Simulation summary

Calculations on the gas-phase reaction Zr(NMe2)3(OiPr) → Zr(NMe2)3(OH) + propene with ωB97M-V//PBE0-D3(BJ) (remark: not checked against measurements) yield a Δ‡H at 298 K (one step) of 269.8 kJ/mol, a Gibbs free energy of activation at 298 K and 1 bar (one step) of 271 kJ/mol, a Gibbs free energy of activation at 500 K and 1 bar (one step) of 270 kJ/mol and a Gibbs free energy of activation at 700 K and 1 bar (one step) of 270 kJ/mol.
With RPBE//r2SCAN+rVV10, we obtain for the reaction H* + H* → H2(g) (recombinative desorption) at the two atoms of one dimer (Si-H and Si-H) on otherwise clean Si(001)-2×1 with in-plane strain ε∥ = −3.0% (2.22 nm² cell) (remark: not checked against measurements) a reaction energy with products at infinite separation of 1.59 eV, a reaction energy to the adsorbed products, before desorption of 1.61 eV and an energy needed to release the adsorbed product into the gas phase of -0.03 eV.
With r2SCAN+rVV10//rev-vdW-DF2, we obtain for Ta(CH3)3(NH2)Cl2 on N-terminated ε-TaN(10-11) (remark: the same calculation in rev-vdW-DF2 missed its lab check; a bond is so stretched that an adsorbate may be little more than its pieces; a pose with a barely broken bond is lower; some starts fell apart, so it may be short-lived) a formation energy relative to Ta(s), CH4(g), HCl(g), NH3(g) and H2(g) of -2.69 eV.
With PBEsol, we obtain for polar orthorhombic (Pca21) Hf0.5Zr0.5O2 with In on 6.25% of the cation sites and Ta on 6.25% of the cation sites (stress-free, one quasi-random Hf14Zr14In2Ta2O64 cell, single domain, axis 1 the long one and 3 along the polarization as counted from fluorite) (remark: not checked against measurements) an elastic constant C44 of 84 GPa, an elastic constant C55 of 84 GPa and an elastic constant C66 of 122 GPa.
Calculations on a Ga atom (neighbours O at 1.88, 1.88 and 1.88 Å; H at 1.67 Å; nearest metal In at 3.07 Å; 1.67 Å from the defect) at an O vacancy holding one H (charge +1; as H on metal; the missing O was bonded to 1 In, 2 Ga and 1 Zn; nearest metals Ga at 2.0 Å, Ga at 2.0 Å, Zn at 2.1 Å, In at 2.4 Å and Zn at 3.7 Å) in reduced-density amorphous InGaZnO4 (ρ = 5.24 g cm⁻³) with r²SCAN (remark: not checked against measurements; a learned potential made the glass; the structure isn't a minimum in HSE06; without the cell's charged background, about 0.2 eV higher per unit of positive charge; with the core hole its sign may differ) yield an initial-state Ga 1s core-level binding energy shift relative to the Ga average in the defect-free film of 0.46 eV and an initial-state Ga 1s core-level binding energy shift relative to the same atom in the defect-free structure of 0.55 eV.
Calculations on the reaction La-O + H2O → La-OH + H-O of one molecule with one La-O bond in LaAlO3 in non-crystalline form (at one 2.22 Å bond picked for a low transition state and for a low product, with the attacked La bonded to 6 O, and the leaving O to 3 La at angles of 118° and 127° to the bond) with PBE0-D3(BJ) on r2SCAN+rVV10 geometries (remark: the same calculation in r2SCAN+rVV10 missed its lab check on reaction energies; a learned potential made the glass; other bonds change too; the search is unsure in glasses with a metal; the molecule falls apart with no barrier; the attacked bond doesn't fully break) yield a ΔE_r with respect to the isolated gas molecule and the empty glass host (exothermic if < 0) of -1.89 eV.
Calculations on a self-supporting (011)-cut sheet of orthorhombic HfO2 (polar space group Pmn2_1, No. 31) made up of 5 layers of cations (indexed on a 3.4 × 5.1 × 3.8 Å cell, at +1.5% biaxial strain, bare) with r2SCAN+rVV10 (remark: not checked against measurements) yield an average M–O_2c bond length on the positive polar face of 2.03 Å, an average Bader charge of 2-fold coordinated O on the positive polar surface of -1.30 e, an average M–O_3c bond length on the positive polar face of 2.18 Å, an average Bader charge of 3-fold coordinated O on the positive polar surface of -1.34 e, an average M–O_4c bond length on the positive polar face of 2.20 Å and an average Bader charge of 4-fold coordinated O on the positive polar surface of -1.33 e.
With transition-state theory on r2SCAN+rVV10, we obtain for the reaction Mo(NtBu)2(NMe2)2 → Mo(NtBu)2(NMe2)* + NMe2* (Mo(NtBu)2(NMe2)2 = bis(tert-butylimido)bis(dimethylamido)molybdenum) at a full inhibitor layer of butylphosphonic acid (bound by BuPO3H2 → PC4H10O3* + ½ H2; 5.6 per nm²), less one molecule per cell, on pristine TiN(100) (1.78 nm² cell, gas at 10 Pa) (remark: not checked against measurements; from a constrained structure, not a true saddle; the final products' energy is unknown; with estimated vibrations) a log10 of the net rate per site in s⁻¹ at 150 °C, for this reaction in the absence of competing ones of -79.8, a log10 of the net rate per site in s⁻¹ at 250 °C, for this reaction in the absence of competing ones of -65.9 and a log10 of the net rate per site in s⁻¹ at 350 °C, for this reaction in the absence of competing ones of -56.5.
With rev-vdW-DF2, we obtain for loss of one H atom from adsorbed CH3CHC to the surface, forming CH2CHC* and H*, on Si-terminated NiSi2(111) (remark: this method missed its lab check) an activation energy from the adsorbed reactant of 1.08 eV.
With RPBE, we obtain for SiC in P63mc (4H polytype, in shear on (11-22) along [-1-123], other stresses relaxed) (remark: not checked against measurements) a critical engineering shear strain at the stress peak of 31.5 %.
With r²SCAN, we obtain for molybdenum disilicide in I4/mmm (C11b structure, under a constant hydrostatic pressure of 4 GPa, in shear on (110) along [1-11], other stresses relaxed, stress and strain counted from the hydrostatic state) a d(Si–Si) (most elongated Si–Si bond, shear strain γ = 17.5%) of 2.857 Å, a d(Si–Si) (most elongated Si–Si bond, shear strain γ = 21%) of 2.910 Å, a d(Si–Si) (most elongated Si–Si bond, shear strain γ = 24.5%) of 2.961 Å, a d(Si–Si) (most elongated Si–Si bond, shear strain γ = 28%) of 3.012 Å and a d(Si–Si) (most elongated Si–Si bond, shear strain γ = 31.5%) of 3.057 Å.
Calculations on BaCuAs in P6_3/mmc (r2SCAN structure) with r2SCAN + SOC (remark: without dispersion, so weakly bound layers or chains may lie too far apart; its Fermi surface is small, so slight doping could change this greatly; it has a gap, or nearly one, in some functional, so may be no metal) yield a Sharvin conductance per unit area through the (0001) plane of 0.0203 ×10¹⁵ S/m², a Sharvin conductance per unit area through the (10-10) plane of 0.0326 ×10¹⁵ S/m², a Sharvin conductance per unit area through the (11-20) plane of 0.0326 ×10¹⁵ S/m² and a Sharvin conductance per unit area through the (10-11) plane of 0.0313 ×10¹⁵ S/m².